DFT results

Formula; Symmetry; System; Functional; Remark; Result
hexagonal GaN; -; substitutional Ag impurity at the Ga site (Ag_Ga), charge 0, spin 1, about Cs symmetry, nucleus: N with 3 Ga at 1.89 to 1.92 Å and 1 Ag at 2.13 Å, 3.49 Å from the atom with the most spin, mean of 2 alike; r2SCAN on HSE06 geometries; in a test radical the isotropic part was over 25% off the all-electron value; "¹⁴N isotropic hyperfine coupling constant 6.81 MHz; nitrogen-14 anisotropic hyperfine parameter (A∥ − a)/2 3.81 MHz"
wurtzite AlN; P63mc; B on Al's site next to Li on Al's site, charge -1, spin 1/2, about C1 symmetry, nucleus: N with 1 B at 1.67 Å and 3 Al at 1.93 to 1.94 Å, 2.5 Å from the atom with the most spin; DD-PBE0 on HSE06 geometries; -; "¹⁴N isotropic hyperfine coupling constant 14.8 MHz; nitrogen-14 anisotropic hyperfine parameter (A∥ − a)/2 4.81 MHz; e²Qq/h (¹⁴N) 1.55 MHz; N↑ − N↓ in the atom's Voronoi cell 0.088 electrons"